Simulation summary

Q: What does DFT (PBEsol) give for the neutral W vacancy in MnO4W in Cmcm (supercell of 36 atoms) (remark: not the ground state)?
A: The net magnetic moment of the simulation cell (spin only) is 26 μ_B and the max. atomic spin moment ms is 4.000 μ_B.

Task: estimate the MACE-MPA-0 (machine-learned potential) result for the B2CoLaRu (100) surface in I-4m2 (5.6 Å slab).
Answer: surface energy γ 1.85 J/m2

Task: estimate the r²SCAN+D3(BJ)-ATM result for Ba2Cu2Se5Th in C2/m.
Answer: volume per atom 26.4 Å³/atom

Task: estimate the DFT (PBEsol) result for F5KRb4 in I4/mmm.
Answer: elastic stiffness constant C33 61.11 GPa, elastic stiffness constant C44 10.90 GPa, VRH Poisson's ratio 0.283, polycrystalline longitudinal sound velocity 3.662 km s⁻¹, transverse acoustic velocity vT in polycrystalline form 2.013 km s⁻¹ and θD from elastic constants 240.5 K

Q: What does DFT (LDA) give for HgMg2Se2Te in Cmc2_1?
A: The hole conductivity effective mass (directional harmonic mean) is 0.325 m0.

Q: What does DFT (r2SCAN) give for the Nb6PtV (100) surface in I4/mmm (6.8 Å slab)?
A: The work function is 4.44 eV.

Q: What does evGW0@r²SCAN give for H replacing O (site 3 of 4) in Al2CaO4 in P2_1/m (x_H = 12.5%) (remark: doubtful)?
A: The theoretical HOMO-LUMO energy gap ΔEHL is 0.799 eV.

Q: What does DFT (PBEsol) give for HfNb2TiO8 in Cmm2?
A: The density of states within about 0.4 eV of the Fermi energy is 0.537 states/eV per atom, the spin polarization P close to the Fermi level is 28.27 % and the max. atomic spin moment ms is 0.384 μ_B.

Q: What does r²SCAN+SOC give for a neutral Ru antisite on the Ge site in GaGeRu4Zn2 in P4/mmm (vs. pure elements, 32 atoms/cell) (remark: doubtful: it includes the strain energy of another functional's geometry)?
A: The formation energy is 1.82 eV.

Q: What does PET-OMat-S (machine-learned potential) give for Mo replacing Cu in stannite Cu2GeS4Zn (sublattice concentration 1/10)?
A: The ΔE_sub is 2.38 eV.

Task: estimate the HSE06+D3(BJ) result for PtS9SeSn4 in Cm.
Answer: theoretical largest eigenvalue gap in the neighborhood of the Fermi level 2.105 eV and theoretical HOMO-LUMO energy gap ΔEHL 2.105 eV

Q: What does MS2 give for a neutral Sc-on-Y antisite (site 1 of 2) in Y2ScAlN4 in I-4 (40-atom cell, from the pure elements) (remark: doubtful: it includes the strain energy of another functional's geometry)?
A: The formation energy is -0.16 eV.

Q: What does DFT (LDA) give for the CrGa5Ti6 (001) surface in Immm (6.0 Å slab) (remark: doubtful)?
A: The magnetization M is 0.04 μ_B/atom.

Q: What does TM give for rock-salt CrN in Fm-3m (remark: not the ground state)?
A: The magnetization M is 1.37 μ_B/atom.

Q: What does MS-PBEl give for the GaNi2Si (110) surface in P4/mmm (7.9 Å slab)?
A: The density of states within about 0.2 eV of the Fermi energy is 0.488 states/eV per atom.

Q: What does hybrid DFT (HSE06) give for the (100) surface of HgZn2S2Te in Imm2 (6.0 Å film)?
A: The E_vac − E_VBM is 6.06 eV.

Task: estimate the DFT (r2SCAN) result for Zr4Cd2O in P-1.
Answer: density of states within about 0.4 eV of the Fermi energy 0.755 states/eV per atom

Q: What does rVV10 give for a two-dimensional structure of Hf3Se8Ta in P2/m (number of layers: 2)?
A: The density of states within about 0.2 eV of the Fermi energy is 0.316 states/eV per atom.

Task: estimate the DFT (PBEsol) result for the Cu3Ni (11-20) surface in P-6m2 (3.7 Å slab).
Answer: work function 4.64 eV

Q: What does DFT (r2SCAN) give for Si replacing Ga (next to 6 Mg and 3 Sc) in GaMgSc in P31m (sublattice concentration 1/9)?
A: The ΔE_sub is 0.25 eV.

Task: estimate the DFT (PBEsol) result for the CoCs3H6 (110) surface in Fm-3m (9.3 Å slab).
Answer: electron affinity (EA) 1.65 eV

Task: estimate the hybrid DFT (HSE06) result for SbTa5 in P2/m.
Answer: theoretical VBM–CBM gap 0.00 eV

Q: What does DFT (PBEsol) give for a (100)-oriented film of BaPd2Sb2 (about 7 Å thick, with copper in place of the outermost palladium)?
A: The work function is 3.81 eV.

Task: estimate the hybrid DFT (HSE06) result for Ce replacing Nb in NbO in Pm-3m (sublattice concentration 1/12).
Answer: ΔE_sub 0.12 eV